Computed values

SrF [Fddd] by r2SCAN => density of states at the Fermi level 0.28 per eV per atom
Y2IrAl4Ge2 [I4/mmm] by r2SCAN => density of states at the Fermi level 0.21 per eV per atom
PdCu₂Zn₆ [P6̄2m] by r2SCAN => density of states at the Fermi level 0.29 per eV per atom
iron distannide [Fm3̄m] by r2SCAN => density of states at the Fermi level 0.50 per eV per atom
YSc₂AlN [P4/mmm] by r2SCAN => density of states at the Fermi level 0.47 per eV per atom
Zr₃Pd₃Zn₂ [P6₃/mcm] by r2SCAN => density of states at the Fermi level 0.85 per eV per atom
YRh₄In₃ [P4/mmm] by r2SCAN => density of states at the Fermi level 0.23 per eV per atom
Ba₂ZnSn₃ [Pmm2] by r2SCAN => density of states at the Fermi level 0.43 per eV per atom
Ca₂YIn₉ [P4/mmm] by r2SCAN => density of states at the Fermi level 0.43 per eV per atom
Rb₃U₂NpS₆ [C2/m] by r2SCAN+rVV10 => density of states at the Fermi level 0.11 per eV per atom
AlTi₄S₈ [F4̄3m] by r2SCAN => density of states at the Fermi level 0.19 per eV per atom
AgBi₂Se₄ [C2/m] by r2SCAN+rVV10 => density of states at the Fermi level 0.67 per eV per atom